crystal, space group, case, theory, remark, result
Zn3Ni, Pm-3m, compare: mixture, LDA against the same mixture relaxed again, -, LDA energy relative to the mixture of competing phases 38 meV/atom
ZrSrAs2, R-3m, -, DFT-r2SCAN, -, net magnetic moment μ 0.00 Bohr magnetons per atom
Mo2PN4, Fd-3m, -, r2SCAN+rVV10, -, volume per atom 9.8 Å³ per atom
NbSn2SiS6, P-1, -, r2SCAN+rVV10, the magnetic order is undecided, site magnetic moment (max.) 0.09 Bohr magnetons; magnetisation μ0M 0.01 T; absolute spin polarisation at the Fermi level 8 %
TiInF4, P2_1/c, -, r2SCAN+U, -, ρ 3.91 g/cc; E_hull (compound itself excluded from the hull) 62 meV/atom
CoFe3Y2Ge4, P-4m2, -, DFT-r2SCAN, -, ΔEf -0.47 eV per atom
MnCdCu3SbO6, C2, -, r2SCAN+U, -, shear modulus G 35 GPa; Young's modulus 97 GPa
Ga2Co, P4/mmm, -, DFT (LDA), -, shear modulus G 66 GPa; Young's modulus 172 GPa
AuCuFe2P2, P2_1/m, -, r2SCAN+rVV10, -, ρ 9.32 g/cc; E_hull (compound itself excluded from the hull) 182 meV/atom; cohesive energy Ec 4.30 eV per atom; density of states at the Fermi energy 0.38 per eV per atom
Cu5Se3, Pmmn, -, HSE06+D3, -, net magnetic moment μ 0.00 Bohr magnetons per atom
Mn4BaAs2Te2, I4/mmm, -, r2SCAN+rVV10, -, K0 30 GPa
FeY4As4O, Pmmn, -, r2SCAN+rVV10, -, ΔEf -1.76 eV per atom
Nb4CaO6, P4/mmm, (001) surface, DFT-r2SCAN, -, work function φ 2.64 eV
Sc3Li2AsS4, R-3m, -, DFT-r2SCAN, -, ΔEf -1.93 eV per atom
BeB12N2, R-3m, -, DFT-r2SCAN, -, K0 248 GPa
Fe3Ag4LiF14, R-3m, -, DFT-r2SCAN, -, magnetization allowing for noncollinear spins 0.00 T; resultant moment per magnetic site with spin orientations relaxed 0.00 Bohr magnetons
tetragonal FeSi2, -, -, DFT-r2SCAN, the magnetic order is undecided, net magnetic moment μ 0.05 Bohr magnetons per atom
SrO2, P1, -, DD-RSH-CAM with spin-orbit coupling, -, calculated bandgap energy 7.04 eV
TaGa2O3, P-1, -, DFT-r2SCAN, -, ΔEf -2.05 eV per atom
Cu3SF, Amm2, -, r2SCAN+rVV10, -, calculated bandgap energy 1.00 eV
Sr3NiZn2Sb4, P-1, -, DFT-r2SCAN, -, ΔEf -0.78 eV per atom
ZrBe2C2, P-3m1, -, DFT-r2SCAN, -, shear modulus G 201 GPa; Young's modulus 460 GPa
BeV4C4, I4/m, -, DFT-PBEsol, -, net magnetic moment μ 0.00 Bohr magnetons per atom
CuCF6, P2_1, -, r2SCAN+rVV10, -, ΔEf -1.96 eV per atom